First-principles data

Formula  Space group  Case  Theory  Remark  Quadrupole interaction constant eQV_zz/h for zirconium-91 [MHz]  Quadrupolar asymmetry parameter η_Q  N↑ − N↓ in the atom's Voronoi cell [electrons]  d-projected spin magnetization within the atom's PAW sphere [electrons]
monoclinic ZrO₂  P2₁/c  complex formed by substitutional yttrium on the zirconium site and substitutional aluminum on the zirconium site, charge -1, spin 1/2, about C1 symmetry, nucleus: Zr with 7 O at 2.03 to 2.33 Å, 3.72 Å from the atom with the most spin  DFT-HSE06  this charge is never the stable one  -28.5  0.21  -0.001  -0.001